DFT results

| Crystal | Space group | Functional | Result |
|---|---|---|---|
| CaBe2N2 | I4/mcm | r²SCAN shifted to the HSE06 gap | RI at 589 nm (polarization ⊥ c) 2.15; index of refraction along c at a wavelength of 589 nm 2.23 |
| Rb2ReBr5F | I4mm | r²SCAN+rVV10 shifted to the HSE06 gap | RI at 589 nm (polarization ⊥ c) 1.99; index of refraction along c at a wavelength of 589 nm 1.86 |
| CuCo2FeCr8S16 | R3m | r²SCAN shifted to the HSE06 gap | RI at 589 nm (polarization ⊥ c) 3.05; index of refraction along c at a wavelength of 589 nm 3.47 |
| LiTlPaSe3 | P2_1/m | r²SCAN+rVV10 shifted to the HSE06 gap | principal refractive index at 589 nm (19° from a) 2.44; principal refractive index at 589 nm (19° from b) 2.59; RI at 589 nm (38° from the c axis) 2.60 |
| K3GeSe3 | C2/m | r²SCAN+rVV10 shifted to the HSE06 gap | principal refractive index at 589 nm (49° from a) 2.22; refractive index for 589 nm light polarised parallel to the b-axis 2.24; RI at 589 nm (23° from the c axis) 2.25 |
| Tl2OsBr4F2 | C2/m | r²SCAN+rVV10 shifted to the HSE06 gap | RI at 589 nm (48° from the c axis) 2.19; refractive index for 589 nm light polarised parallel to the b-axis 2.47; principal refractive index at 589 nm (38° from a) 2.66 |
| SrNpVO6 | P312 | r²SCAN shifted to the HSE06 gap | RI at 589 nm (polarization ⊥ c) 2.54; index of refraction along c at a wavelength of 589 nm 1.98 |
| CsTlFe2Cl8 | C2/m | r²SCAN+U+rVV10 shifted to the HSE06 gap | principal refractive index at 589 nm (23° from a) 1.82; refractive index for 589 nm light polarised parallel to the b-axis 1.85; RI at 589 nm (26° from the c axis) 1.88 |
| ordered BiOI0.25Cl0.75 | P4mm | r²SCAN shifted to the HSE06 gap + SOC | RI at 589 nm (polarization ⊥ c) 2.79; index of refraction along c at a wavelength of 589 nm 2.52 |
| Ba6Y2W3O18 | R-3m | r²SCAN shifted to the HSE06 gap | RI at 589 nm (polarization ⊥ c) 2.15; index of refraction along c at a wavelength of 589 nm 2.10 |
| BaLaF5 | P4/mmm | r²SCAN shifted to the HSE06 gap | RI at 589 nm (polarization ⊥ c) 1.59; index of refraction along c at a wavelength of 589 nm 1.57 |
| KZnNpO5 | C2/c | r²SCAN shifted to the HSE06 gap + SOC | principal refractive index at 589 nm (4° from a) 2.14; refractive index for 589 nm light polarised parallel to the b-axis 2.15; refractive index (589 nm, nearly ⊥ ab plane) 2.18 |